Simulation summary

K2S3 (space group Cmc21), +2.4% uniaxial strain along [100] / GGA-PBEsol / largest K–ligand distance in the first coordination shell 3.571 Å / average transverse strain -0.696 %
Pt3Mo (space group Pm-3m), (001) plane strained biaxially by +1.5% / PBEsol+SOC / calculated band gap 0.00 eV
Mg2GeSe4 (space group Fd-3m) / HSE06 hybrid DFT / formation energy per atom -0.84 eV/atom
SnAu2SbBi2 (space group Cm), under 2 GPa pressure / GGA-PBEsol (remark: doubtful: the k-mesh, or the interpolation on it, may be too coarse) / density of electronic states g(E) within roughly 0.2 eV on either side of the Fermi level 0.356 states/eV per atom